Computed values

DFT-PBEsol predicts that ordered MgS0.8Se0.2 in Cm has a crystal density of 2.352 g/cm3, an average nearest-neighbour interatomic distance of 2.457 Å, an a of 13.38 Å, a unit-cell parameter b of 4.035 Å, a lattice constant c of 9.884 Å and a β (conventional cell) of 119.6 deg. PET-OMat-S (machine-learned potential) predicts that TaSi3C2Ge2 in Pm has a V/N of 14.6 Å³ per atom. DFT-PBEsol predicts that a sheet of LiBr (+1.6% biaxial strain in its plane) has an ionization potential (IP) of 7.24 eV. PW91 predicts that SrBaZr2O6 in Pmm2 (remark: doubtful: it includes the strain energy of another functional's geometry) has a formation energy of -3.41 eV per atom.